First-principles data

Within r²SCAN+rVV10, monoclinic AcKSe₄Sr₂ (P2/m) is found to have a mean Bader charge on potassium atoms of 0.78 e, a mean Bader charge on strontium atoms of 1.51 e, a mean Bader charge on actinium atoms of 2.00 e and a mean Bader charge on selenium atoms of -1.45 e. Within r²SCAN, tetragonal Co₂Sb₂Y (I4/mmm) is found to have a mean Bader charge on yttrium atoms of 1.70 e, a mean Bader charge on cobalt atoms of -0.28 e and a mean Bader charge on antimony atoms of -0.57 e. tetragonal Ca₂Cu₃Ga₅ (P-4m2) was studied in r²SCAN, where its mean Bader charge on calcium atoms equals 1.41 e, its mean Bader charge on copper atoms equals -0.44 e and its mean Bader charge on gallium atoms equals -0.30 e. Within r²SCAN, monoclinic S₅Sc₆Zn (C2/m) is found to have a mean Bader charge on zinc atoms of -1.79 e, a mean Bader charge on scandium atoms of 1.61 e and a mean Bader charge on sulfur atoms of -1.58 e. monoclinic FeInPd₄ (C2/m) was studied in r²SCAN, where its mean Bader charge on iron atoms equals 0.73 e, its mean Bader charge on palladium atoms equals -0.37 e and its mean Bader charge on indium atoms equals 0.75 e. Within r²SCAN, hexagonal FeGeMn (P-62m) is found to have a mean Bader charge on manganese atoms of 0.60 e, a mean Bader charge on iron atoms of 0.02 e and a mean Bader charge on germanium atoms of -0.63 e. ThTc4Ge2 (Cmmm) was studied in r²SCAN, where its mean Bader charge on thorium atoms equals 1.81 e, its mean Bader charge on technetium atoms equals -0.09 e and its mean Bader charge on germanium atoms equals -0.73 e. orthorhombic C₈H₆AgF₆N₄P (Fdd2) was studied in r²SCAN+rVV10, where its mean Bader charge on silver atoms equals 0.66 e, its mean Bader charge on carbon atoms equals 0.59 e, its mean Bader charge on phosphorus atoms equals 3.99 e, its mean Bader charge on nitrogen atoms equals -1.30 e, its mean Bader charge on hydrogen atoms equals 0.14 e and its mean Bader charge on fluorine atoms equals -0.83 e. orthorhombic AgBr₄HgNa (Imma) was studied in r²SCAN+rVV10, where its mean Bader charge on sodium atoms equals 0.87 e, its mean Bader charge on silver atoms equals 0.55 e, its mean Bader charge on mercury atoms equals 0.72 e and its mean Bader charge on bromine atoms equals -0.53 e. tetragonal AlGa₃Pd₄Y₂ (P-4m2) was studied in r²SCAN, where its mean Bader charge on yttrium atoms equals 1.79 e, its mean Bader charge on palladium atoms equals -1.31 e, its mean Bader charge on gallium atoms equals 0.05 e and its mean Bader charge on aluminum atoms equals 1.52 e. orthorhombic Ba₂Bi₃Pt (Fmmm) was studied in r²SCAN+rVV10, where its mean Bader charge on barium atoms equals 1.31 e, its mean Bader charge on platinum atoms equals -1.08 e and its mean Bader charge on bismuth atoms equals -0.51 e. Within r²SCAN+rVV10, monoclinic Br₆NaSbTl₂ (P2₁/c) is found to have a mean Bader charge on sodium atoms of 0.87 e, a mean Bader charge on thallium atoms of 0.71 e, a mean Bader charge on antimony atoms of 1.45 e and a mean Bader charge on bromine atoms of -0.62 e. Within r²SCAN, orthorhombic K₂O₂Pt (Immm) is found to have a mean Bader charge on potassium atoms of 0.81 e, a mean Bader charge on platinum atoms of 0.61 e and a mean Bader charge on oxygen atoms of -1.11 e. Within r²SCAN+rVV10, Fr3Cu2Cl6 (I4/mmm) is found to have a mean Bader charge on francium atoms of 0.87 e, a mean Bader charge on copper atoms of 0.84 e and a mean Bader charge on chlorine atoms of -0.72 e. orthorhombic FO₂P (P2₁2₁2₁) was studied in r²SCAN+rVV10, where its mean Bader charge on phosphorus atoms equals 3.89 e, its mean Bader charge on oxygen atoms equals -1.54 e and its mean Bader charge on fluorine atoms equals -0.82 e. monoclinic AgCuGa (C2/m) was studied in r²SCAN, where its mean Bader charge on copper atoms equals -0.11 e, its mean Bader charge on silver atoms equals -0.12 e and its mean Bader charge on gallium atoms equals 0.23 e. orthorhombic ClH₄Rb (Pmmn) was studied in r²SCAN, where its mean Bader charge on rubidium atoms equals 0.87 e, its mean Bader charge on hydrogen atoms equals -0.01 e and its mean Bader charge on chlorine atoms equals -0.84 e. Within r²SCAN, monoclinic Ru₃Y₅ (C2/m) is found to have a mean Bader charge on yttrium atoms of 1.40 e and a mean Bader charge on ruthenium atoms of -2.33 e. Au2Bi3 (C2/c) was studied in r²SCAN+rVV10, where its mean Bader charge on gold atoms equals -0.62 e and its mean Bader charge on bismuth atoms equals 0.41 e. tetragonal BiGaPd₂Ti₂ (I-42d) was studied in r²SCAN, where its mean Bader charge on titanium atoms equals 1.46 e, its mean Bader charge on palladium atoms equals -1.34 e, its mean Bader charge on gallium atoms equals 0.06 e and its mean Bader charge on bismuth atoms equals -0.29 e. Within r²SCAN, tetragonal Ca₂NiPd₃Sn₄ (P-4m2) is found to have a mean Bader charge on calcium atoms of 1.45 e, a mean Bader charge on nickel atoms of -0.42 e, a mean Bader charge on palladium atoms of -0.98 e and a mean Bader charge on tin atoms of 0.11 e. Within r²SCAN+rVV10, orthorhombic AgCsSe (Cmcm) is found to have a mean Bader charge on cesium atoms of 0.79 e, a mean Bader charge on silver atoms of 0.10 e and a mean Bader charge on selenium atoms of -0.89 e. Within r²SCAN+rVV10, monoclinic BiSe₄TbTl₂ (P2/m) is found to have a mean Bader charge on thallium atoms of 0.56 e, a mean Bader charge on terbium atoms of 1.87 e, a mean Bader charge on bismuth atoms of 1.17 e and a mean Bader charge on selenium atoms of -1.04 e. Within r²SCAN, rhombohedral Co₁₀FeGa₅Mn₄ (R-3m) is found to have a mean Bader charge on manganese atoms of 0.53 e, a mean Bader charge on iron atoms of 0.34 e, a mean Bader charge on cobalt atoms of -0.35 e and a mean Bader charge on gallium atoms of 0.20 e.